First-principles data

N-type conduction in PbZr3O7 (P2_1/m, no. 11) was studied in r2SCAN + spin-orbit coupling, where its thermopower at 600 K for a doping level of 1e+18 cm⁻³ equals -622 uV/K, its thermopower at 600 K for a doping level of 1e+19 cm⁻³ equals -424 uV/K, its thermopower at 600 K for a doping level of 1e+20 cm⁻³ equals -231 uV/K and its thermopower at 600 K for a doping level of 1e+21 cm⁻³ equals -59 uV/K.